Computed values

We ran DFT-PBEsol on SrMg<sub>5</sub>Pb<sub>2</sub>O (Cm) and found that its density of states within about 0.2 eV of the Fermi level is 0.299 states/eV per atom.

We ran LAK on TaNbN<sub>2</sub> (Pmma) and found that its density of states within about 0.2 eV of the Fermi level is 0.152 states/eV per atom.

When Sr<sub>4</sub>PdAu<sub>3</sub> (Pmm2) (+1.5% axial strain in the [001] direction) is calculated with DFT-PBEsol (remark: doubtful), the density of states within about 0.2 eV of the Fermi level is 0.481 states/eV per atom.

We ran AM05 on Rh<sub>3</sub>ReAs<sub>4</sub> (Pm) and found that its density of states within about 0.2 eV of the Fermi level is 0.537 states/eV per atom.

When PtAu<sub>2</sub>AgIn<sub>2</sub> (R3m) (pressure: 1.5 GPa) is calculated with DFT-r2SCAN, the density of states within about 0.2 eV of the Fermi level is 0.362 states/eV per atom.

When Fe<sub>4</sub>IrRhSi<sub>2</sub> (P-4m2) is calculated with DFT-HSE06, the density of states within about 0.2 eV of the Fermi level is 0.350 states/eV per atom, the spin polarisation near the Fermi level is -5.22 % and the largest spin moment on one atom is 3.216 μB.

When Ru4Rh3Co (Pm) (+1.6% biaxial strain in the (001) plane) is calculated with DFT-PBEsol, the density of states within about 0.2 eV of the Fermi level is 1.133 states/eV per atom, the spin polarisation near the Fermi level is 5.97 %, the largest spin moment on one atom is 1.433 μB, the energy relative to the unstrained cell is 11.96 meV/atom and the mean in-plane stress, positive in tension is 9.007 GPa.

When ThPb (I4<sub>1</sub>/amd) is calculated with WC, the density of states within about 0.2 eV of the Fermi level is 1.066 states/eV per atom and the mean Fermi velocity is 3.715 10⁵ m/s.

When Ca<sub>2</sub>AgGe<sub>2</sub> (C2/m) is calculated with DFT (LDA), the density of states within about 0.2 eV of the Fermi level is 0.321 states/eV per atom.

When Hf<sub>6</sub>ZnBi<sub>2</sub> (P-62m) is calculated with SOGGA11, the density of states within about 0.2 eV of the Fermi level is 0.490 states/eV per atom.

When Nb3Pt2 (I4/mmm) is calculated with SOGGA, the density of states within about 0.2 eV of the Fermi level is 0.784 states/eV per atom.

We ran DFT-r2SCAN on TiCu2Al (P4/mmm) and found that its density of states within about 0.2 eV of the Fermi level is 0.463 states/eV per atom, its mean Fermi velocity is 5.908 10⁵ m/s, its spin polarisation near the Fermi level is 9.96 % and its largest spin moment on one atom is 0.762 μB.